Computed values

With r²SCAN, we obtain for Ba₃BiTe₂O₉ [P-3m1, #164] a maximum ρλ over the transport axes of 55.0 ×10⁻¹⁶ Ω m².
With r²SCAN, we obtain for SrGeIrO₅ [C2/c, #15] a ⟨V_Bader⟩(Sr) of 16.0 Å3, a ⟨V_Bader⟩(Ge) of 7.9 Å3, a ⟨V_Bader⟩(Ir) of 12.5 Å3 and a ⟨V_Bader⟩(O) of 13.2 Å3.